First-principles data

## monoclinic Ag3O4 (No. 14), (010) surface plane, thickness t = 9.2 Å
r2SCAN meta-GGA results
γ_surf: 1.14 J m⁻²

## tetragonal FeNi2 (No. 139), (110) surface plane, thickness t = 7.0 Å
PET-OMat-S (machine-learned potential) results
γ_surf: 2.45 J m⁻²

## monoclinic Ba2Cu2BiS5 (No. 12), (010) surface plane, thickness t = 4.0 Å
DFT (PBEsol) results
γ_surf: 0.44 J m⁻²

## tetragonal Zr5VRu4 (No. 123), (110) surface plane, thickness t = 6.8 Å
r2SCAN meta-GGA results
remark: doubtful
γ_surf: 2.07 J m⁻²

## tetragonal Fe4Co3Pd (No. 139), (100) surface plane, thickness t = 9.6 Å
PET-OMat-S (machine-learned potential) results
γ_surf: 2.12 J m⁻²

## tetragonal Au5Zn4Al (No. 123), (110) surface plane, thickness t = 4.5 Å
r2SCAN meta-GGA results
γ_surf: 0.78 J m⁻²

## monoclinic CaBi2O4 (No. 12), (001) surface plane, thickness t = 12.2 Å
r2SCAN meta-GGA results
γ_surf: 0.26 J m⁻²

## Y2NiF8 (C2/m), (001) surface, 8.6 Å film
PBEsol+U results
remark: doubtful: it includes the strain energy of another functional's geometry
γ_surf: 0.70 J m⁻²

## monoclinic BaPbHgO2Br2 (No. 8), (010) surface plane, thickness t = 4.1 Å
r2SCAN meta-GGA results
γ_surf: 0.31 J m⁻²

## Zr8Au (I4/mmm), (001) surface, 8.4 Å film
DFT (PBEsol) results
γ_surf: 1.62 J m⁻²

## BaCu2In (R-3m), (11-20) surface, 6.7 Å film
rev-vdW-DF2 results
remark: doubtful: it includes the strain energy of another functional's geometry
γ_surf: 0.84 J m⁻²

## rhombohedral Ti2Ir3Sn2 (No. 160), (11-20) surface plane, thickness t = 11.0 Å
HSE06 hybrid DFT results
remark: doubtful: it includes the strain energy of another functional's geometry
γ_surf: 1.37 J m⁻²

## MgCu2 (P63/mmc), (10-10) surface, 4.3 Å film
HISS results
remark: doubtful: it includes the strain energy of another functional's geometry
γ_surf: 1.16 J m⁻²

## cubic VIr3 (No. 221), (311) surface plane, thickness t = 6.9 Å
DFT-LDA results
remark: doubtful: it includes the strain energy of another functional's geometry
γ_surf: 4.05 J m⁻²

## cubic CoPTe (No. 198), (001) surface plane, thickness t = 8.6 Å
WC results
remark: doubtful: it includes the strain energy of another functional's geometry
γ_surf: 0.99 J m⁻²

## orthorhombic MgScPt (No. 62), (001) surface plane, thickness t = 12.4 Å
r2SCAN meta-GGA results
γ_surf: 1.32 J m⁻²

## trigonal Ti3Pt2NiGe3 (No. 156), (11-20) surface plane, thickness t = 6.2 Å
DFT-LDA results
remark: doubtful: it includes the strain energy of another functional's geometry
γ_surf: 2.44 J m⁻²

## hexagonal ordered Ta1.5Nb0.5CN (No. 187), (11-20) surface plane, thickness t = 4.5 Å
N12 results
remark: doubtful: it includes the strain energy of another functional's geometry
γ_surf: 3.05 J m⁻²

## orthorhombic MgZrNi2 (No. 38), (010) surface plane, thickness t = 6.7 Å
DFT (PBEsol) results
γ_surf: 1.79 J m⁻²

## tetragonal Zr2RuPd (No. 123), (110) surface plane, thickness t = 6.8 Å
HSE06 hybrid DFT results
remark: doubtful: it includes the strain energy of another functional's geometry
γ_surf: 1.61 J m⁻²

## monoclinic CuP2 (No. 14), (001) surface plane, thickness t = 10.3 Å
PBEsol+D3(BJ) results
remark: doubtful: it includes the strain energy of another functional's geometry
γ_surf: 1.79 J m⁻²

## cubic NaBaHgBi (No. 216), (110) surface plane, thickness t = 14.1 Å
HSE06 hybrid DFT results
γ_surf: 0.36 J m⁻²

## monoclinic ordered Hg0.5Zn0.5Se (No. 8), (010) surface plane, thickness t = 4.1 Å
HISS results
remark: doubtful: it includes the strain energy of another functional's geometry
γ_surf: 0.21 J m⁻²

## WMo2Ge6 (Immm), (010) surface, 8.2 Å film
HSE06 hybrid DFT results
remark: doubtful: it includes the strain energy of another functional's geometry
γ_surf: 1.78 J m⁻²

## rhombohedral ordered Ga0.8Al0.2P0.2Sb0.8 (No. 160), (11-20) surface plane, thickness t = 8.5 Å
r2SCAN+SOC results
remark: doubtful: it includes the strain energy of another functional's geometry
γ_surf: 0.53 J m⁻²

## tetragonal Ca5Pd4Ag (No. 123), (110) surface plane, thickness t = 9.9 Å
SG4 results
remark: doubtful: it includes the strain energy of another functional's geometry
γ_surf: 0.78 J m⁻²

## tetragonal TaCu2Al (No. 99), (110) surface plane, thickness t = 8.0 Å
r2SCAN+SOC results
γ_surf: 2.07 J m⁻²

## monoclinic In2MnZr2S6 (No. 12), (010) surface plane, thickness t = 16.3 Å
HISS results
remark: not the ground state; doubtful: it includes the strain energy of another functional's geometry
γ_surf: 0.82 J m⁻²

## orthorhombic Ta3Al (No. 63), (001) surface plane, thickness t = 7.0 Å
optB88-vdW results
remark: doubtful: it includes the strain energy of another functional's geometry
γ_surf: 2.45 J m⁻²

## hexagonal MgZnGa (No. 187), (11-20) surface plane, thickness t = 13.0 Å
r2SCAN meta-GGA results
γ_surf: 0.94 J m⁻²

## rhombohedral Zr6Fe7 (No. 166), (10-11) surface plane, thickness t = 12.7 Å
DFT (PBEsol) results
γ_surf: 2.42 J m⁻²

## tetragonal CaCu2GeS4 (No. 121), (100) surface plane, thickness t = 8.7 Å
HSE06 hybrid DFT results
γ_surf: 0.67 J m⁻²